Computed values

* bimolecular gas-phase exchange Al(C2H5)(CH3)Cl + Zn(C2H5)2 → Al(C2H5)2Cl + Zn(C2H5)(CH3): CCSD(T)//ωB97X-D3(BJ) (remark: not checked against measurements) ΔHr(T = 298 K) -0.9 kJ/mol
* bimolecular gas-phase exchange Sn(C2H5)Cl + Zn(C2H5)2 → Sn(C2H5)2 + Zn(C2H5)Cl: ωB97M-V//ωB97X-D3(BJ) (remark: not checked against measurements) ΔHr(T = 298 K) -2.8 kJ/mol, reaction Gibbs energy ΔrG at 100 °C and 1 bar 3.4 kJ/mol, reaction Gibbs energy ΔrG at 200 °C and 1 bar 5.1 kJ/mol, reaction Gibbs energy ΔrG at 300 °C and 1 bar 6.8 kJ/mol, reaction Gibbs energy ΔrG at 400 °C and 1 bar 8.5 kJ/mol